Formula  Space group  System  Theory  Remark  Result
Fe3Al2B2  No. 65  -  DFT (PBEsol)  -  volume 9.6 A^3/atom
Ge4Si5C3  No. 156  Bi at the Ge position (site 1 of 4), substitution level 1/12  OFR2  doubtful: it includes the strain energy of another functional's geometry  substitutional energy 0.82 eV
Sr2ScRuO6  No. 148  neutral Ru on the Sr site, 30-atom host supercell, chemical potentials taken from the elemental phases  DFT (PBEsol)  not the ground state  formation energy E_f 6.98 eV
ScHfCu  No. 129  (100) surface, 6.3 Å slab  PET-MAD-S 1.6 (machine-learned potential)  -  surface energy per unit area 1.94 J m-2
VH4O2Cl2  No. 12  -  LC-ωPBE  not the ground state  theoretical max. energy gap near EF 9.521 eV; theoretical E_gap (HOMO-LUMO) 9.521 eV; largest local spin magnetic moment μ_spin 2.430 μB
Sc3In2Ga2N7  No. 160  As at the N position (site 6 of 7), with 14.3% arsenic  DFT (PBEsol)  -  theoretical E_gap (HOMO-LUMO) 0.000 eV
Pd2Au7CuSn6  No. 6  -  DFT (PBEsol)  -  formation energy from the elements -0.19 eV/atom
PdAgSn4  P4/mmm  (101) surface, 7.6 Å film  DFT (r2SCAN)  -  electron work function 4.29 eV
SrRuTeO6  P312  -  hybrid DFT (HSE06)  -  theoretical max. energy gap near EF 1.904 eV; theoretical E_gap (HOMO-LUMO) 1.904 eV; largest local spin magnetic moment μ_spin 1.338 μB
NiCu  No. 62  -  HSEsol  -  average DOS within approximately ±0.4 eV of the Fermi level 0.286 states/eV per atom; spin polarization near EF -17.68 %; largest local spin magnetic moment μ_spin 0.917 μB
KMgSbBr2Cl4  No. 5  -  DFT (PBEsol)  -  static εr 9.1
ordered Mg0.25Cd0.75Te  No. 8  -  r2SCAN+D3(BJ)-ATM  doubtful: it includes the strain energy of another functional's geometry  formation energy from the elements -0.66 eV/atom